According to r2SCAN meta-GGA, AlCoFe6 in R-3m has a calculated electronic band gap of 0.00 eV. According to r2SCAN meta-GGA, YCo2Si in Cmcm has a formation energy of -0.52 eV atom⁻¹. According to HSE06 hybrid DFT, GeSi2Se6 in C2/c has a calculated electronic band gap of 2.05 eV. At the r2SCAN meta-GGA level, Heusler MnCo2Sb in Fm-3m shows a V/N of 13.3 Å^3/atom. At the r²SCAN+rVV10 level, TmPd2Sn in Fm-3m shows a bulk modulus B of 132 GPa. At the PBEsol+DMFT at 600 K with a fixed double counting, paramagnetic level, Co5B16 in Pmma shows a DMFT spectral gap in the paramagnetic state of 0.0 eV, a correlation-induced mass enhancement calculated with DMFT of 1.18, a γ_DMFT per f.u. of 11.9 mJ/(mol K²), a largest unscreened (instantaneous) local moment along one axis within DMFT of 1.42 Bohr magnetons and a largest long-lived local moment of the paramagnet along a single axis from dynamical mean-field theory of 0.09 Bohr magnetons. At the r2SCAN meta-GGA level, Ta2La2BaN6 in I4/mmm shows a formation energy of -1.49 eV atom⁻¹. At the r²SCAN+rVV10 level, Sr2PdGa in R3m shows a shear modulus of 7 GPa and a modulus of elasticity of 18 GPa. According to r2SCAN meta-GGA, SnInFe in Fddd has a V/N of 19.5 Å^3/atom. At the r2SCAN meta-GGA level, TaTiSi in Fddd shows a shear modulus of 127 GPa and a modulus of elasticity of 311 GPa. At the r²SCAN+U level, V3Mg2CuCaKO12 in C2/c (remark: the magnetic order is undecided) shows a largest atomic magnetic moment of 0.65 Bohr magnetons, a μ_0M_s of 0.00 T and an energy of the lowest non-ferromagnetic order relative to the ferromagnetic state of -0.5 meV per magnetic atom. According to derived from the RPA on the spins' coupling (on r²SCAN+U's orbitals), Ti2Fe4O9 in Cc has an EFM − E_AFM for the lowest antiparallel configuration (RPA) of 73 meV per magnetic atom.